Computed values

Within MACE-MPA-0 (machine-learned potential), HfZr2Ti3Sn3 (Amm2) is found to have a formation energy of -0.40 eV per atom.

AgCu8 (R-3) was studied in PET-MAD-S 1.6 (machine-learned potential), where its elastic constant C44 equals 41.44 GPa, its Poisson's ratio (Hill average) equals 0.338, its longitudinal speed of sound in a polycrystal equals 4.512 km/s, its transverse speed of sound in a polycrystal equals 2.234 km/s and its elastic Debye temperature equals 324.6 K.

Within DFT (PBEsol), Hf2As (P-62m) is found to have a density of states within about 0.2 eV of the Fermi level of 0.779 states/eV per atom.

Within DFT (PBEsol), Ti2CrIr (Fm-3m) is found to have a net magnetic moment of 0.14 μB per atom.